Compound & Space group & Case & Functional & Result \\
\hline
orthorhombic SrBiO$_2$I & Cmcm & (1 0 0) surface plane, 11.7 Å thin film & DFT-PBEsol & surface energy 0.89 J/m2 \\
MoCoNiCu & I-4m2 & - & DFT-PBE & volume 12.1 Å³/atom \\